Calculated properties

Task: estimate the r2SCAN+rVV10 result for a (100) slab of RuTeSe in P213.
Answer: ionization potential 5.13 eV

Task: estimate the r2SCAN result for a (110) slab of Sr2La2O5 in Cmce.
Answer: ionization potential 4.41 eV

Q: What does r2SCAN+rVV10 give for a (10-2) slab of MgAl(HAsO4)(AsO4)·2H2O in P21?
A: The ionization potential is 7.53 eV.

Q: What does r2SCAN+rVV10 give for a (100) slab of InAlN2 in Pna21?
A: The ionization potential is 5.43 eV.

Q: What does r2SCAN give for a (10-3) slab of lanthanum yttrium sulfide in P21/m?
A: The ionization potential is 5.54 eV.

Task: estimate the r2SCAN result for the (111) surface of Ca2PbO4 in Pbam.
Answer: ionization potential 5.35 eV

Task: estimate the r2SCAN result for a (010) slab of perovskite SrBiO3.
Answer: ionization potential 5.20 eV

Q: What does r2SCAN+U give for a (10-1) slab of CaV3O8 in P21/m?
A: The ionization potential is 5.94 eV.

Q: What does r2SCAN+rVV10 give for a (100) slab of Na2Sn2Se3 in P21/c?
A: The ionization potential is 4.36 eV.

Q: What does r2SCAN give for a (31-1) slab of silver titanate in C2/c?
A: The ionization potential is 5.85 eV.

Task: estimate the r2SCAN+U result for the (001) surface of Sn3WO6 in C2/c.
Answer: ionization potential 6.19 eV

Task: estimate the r2SCAN result for a (131) slab of Mg6SeS5 in C2/m.
Answer: ionization potential 5.72 eV

Q: What does r2SCAN+rVV10 give for the (210) surface of Cd4ZnTe5 in I-4?
A: The ionization potential is 5.49 eV.

Task: estimate the r2SCAN result for a (010) slab of LaSi2P6 in Cmc21.
Answer: ionization potential 4.99 eV

Task: estimate the r2SCAN result for a (001) slab of K4Be3O5 in C2/c.
Answer: ionization potential 3.14 eV

Task: estimate the r2SCAN result for a (100) slab of MgInAlTe4 in I-4.
Answer: ionization potential 5.63 eV

Task: estimate the r2SCAN result for a (111) slab of CaY2Se4 in P2/m.
Answer: ionization potential 5.53 eV

Task: estimate the r2SCAN result for a (101) slab of potassium orthostannate in P-1.
Answer: ionization potential 3.54 eV

Q: What does r2SCAN give for a (010) slab of Mg2InAsN4 in Pmn21?
A: The ionization potential is 4.80 eV.

Task: estimate the r2SCAN+rVV10 result for a (100) slab of monoclinic InGaO3 in C2/m.
Answer: ionization potential 6.96 eV

Task: estimate the r2SCAN result for the (100) surface of AgAuS in P21/m.
Answer: ionization potential 5.52 eV

Q: What does r2SCAN+rVV10 give for a (11-20) slab of ZnInSbTe in R3m?
A: The ionization potential is 5.02 eV.

Q: What does r2SCAN give for a (10-1) slab of calcium gallate in P21?
A: The ionization potential is 6.77 eV.

Task: estimate the r2SCAN result for a (01-12) slab of 3R-CuRhO2.
Answer: ionization potential 4.79 eV

Q: What does r2SCAN+rVV10 give for a (001) slab of Ge2Te3 in C2/c?
A: The ionization potential is 5.28 eV.

Q: What does r2SCAN give for the (100) surface of rock-salt MgSe in Fm-3m?
A: The ionization potential is 5.52 eV.

Task: estimate the r2SCAN result for a (010) slab of Ca3ZnAl4O10 in Pca21.
Answer: ionization potential 5.71 eV

Q: What does r2SCAN give for a (010) slab of β-tin tetraborate?
A: The ionization potential is 5.21 eV.

Q: What does r2SCAN+rVV10 give for the (110) surface of alacranite (As8S9) in P2/c?
A: The ionization potential is 5.87 eV.

Task: estimate the r2SCAN+rVV10 result for a (102) slab of Mg3HgTe4 in I-42m.
Answer: ionization potential 5.84 eV

Task: estimate the r2SCAN+rVV10 result for a (30-1) slab of Mg2Ge2As3P in C2.
Answer: ionization potential 5.32 eV

Task: estimate the r2SCAN result for a (001) slab of nickel aluminum oxide in Imma.
Answer: ionization potential 8.17 eV